Computed values

Crystal  Symmetry  System  Theory  Remark  Result
monoclinic ZrO2  P21/c  F on O's site next to N on O's site, charge +1, spin 1/2, on the O site with 3 Zr at a mean 2.09 Å and the O site with 3 Zr at a mean 2.09 Å, about C1 symmetry, nucleus: Zr with 5 O at 2.05 to 2.22 Å, 1 N at 2.13 Å and 1 F at 2.35 Å, 2.13 Å from the atom with the most spin  DFT-HSE06  this charge is never the stable one; the sign means little, as η is near 1  quadrupole interaction constant eQV_zz/h for zirconium-91 -41.2 MHz; EFG asymmetry parameter η 0.95
HZO (HfZrO4)  Pc, no. 7  vacancy–La defect pair (v_{O}–La_{Hf}), polar orthorhombic phase, Hf and Zr in alternate (001) planes, charge +2, spin 1/2, on the O site with 2 Hf and 1 Zr at a mean 2.11 Å, about C1 symmetry, nucleus: Zr with 7 O at 2.05 to 2.23 Å, 3.16 Å from the atom with the most spin  PBEsol on HSE06 geometries  the defect's images may have set the spin's place  quadrupole interaction constant eQV_zz/h for zirconium-91 16.1 MHz; spin-up minus spin-down electron count in the atom's Voronoi cell -0.005 electrons